First-principles data

With HSE06, we obtain for In-site Sn with added F close to the a-HfO2/a-In2O3 interface (6.6 Å into the amorphous In2O3 from interface 1) (remark: one site in one model; the glass itself may hold the carrier; the passivant doesn't stay bonded at the defect; includes a wider rearrangement of the stack; involves a charge at which the stack's own anions bond to each other; this method missed its lab check) an E_t − E_v (+2/0), a-In2O3 of 1.77 eV.